In-substituted polar orthorhombic Hf<sub>0.5</sub>Zr<sub>0.5</sub>O<sub>2</sub> with In on 12.5% of cation sites and 3.12% of the O sites vacant to compensate it, fully relaxed, one Hf<sub>14</sub>Zr<sub>14</sub>In<sub>4</sub>O<sub>62</sub> SQS, uniform shift-across (SA) switching path through Pbcm, O passing through the cation planes by DFT-LDA (remark: the same calculation in r2SCAN+rVV10 missed its lab check; real films switch at far lower fields) => E<sub>c</sub> (intrinsic, max. path slope, forward) 18.8 MV/cm, E<sub>c</sub>,int from the path's maximum slope, backward direction 20.0 MV/cm